Computed values

crystal & space group & case & functional & remark & result \\
\hline
the gas-phase reaction Hf(CH3)2Cp2 + cyclo[CH2SiH2CH2SiH2] → Hf(CH2SiH2CH2SiH2(cyclo[CHCHCHCHCH]))(CH3)2Cp & - & second reactant: a molecular model of a carbosilane ring of two Si; surface modeled: a low-k organosilicate & transition-state theory with Eckart tunneling on PBE0-D3(BJ)//ωB97X-D3(BJ) & not checked against measurements; another of the model's groups binds in the highest saddle, which may lie too low; part of the path wasn't followed, so the barrier may be higher & log10 of the high-pressure-limit rate constant (cm³ molecule⁻¹ s⁻¹) at 100 °C -43.7; log10 of the high-pressure-limit rate constant (cm³ molecule⁻¹ s⁻¹) at 200 °C -37.9; log10 of the high-pressure-limit rate constant (cm³ molecule⁻¹ s⁻¹) at 300 °C -34.0; log10 of the high-pressure-limit rate constant (cm³ molecule⁻¹ s⁻¹) at 400 °C -31.3 \\
formation of a rearranged MoH$_2$⁺ ion via e⁻ + MoH$_3$ → MoH$_2$⁺ + H + 2e⁻ in the gas phase & - & - & PBE0-D3(BJ)//ωB97X-D3(BJ) & not checked against measurements & thermochemical threshold at 0 K 9.45 eV \\
α-quartz SiO2 & P3221 & Fe on Si's site, charge -2, spin 2, about C2 symmetry, nucleus: Si with 4 O at 1.55 to 1.65 Å, 3.14 Å from the atom with the most spin, mean of 2 alike & HSE06 & - & atomic spin population (Voronoi partitioning) 0.008 electrons; integrated s spin density inside the atomic PAW sphere 0.001 electrons; l = 1 component of the spin population in the atom's PAW sphere 0.003 electrons; d-orbital spin population in the atom's PAW sphere 0.003 electrons \\
AlN with 33.3% cation-site Gd doping in the layered-hexagonal (h-BN-type) phase, layers held planar & - & fully relaxed Al$_{32}$Gd$_{16}$N$_{48}$ supercell, one special quasi-random structure & r2SCAN+rVV10 & not checked against measurements & relative energy (wurtzite phase = 0) 250.1 meV per formula unit \\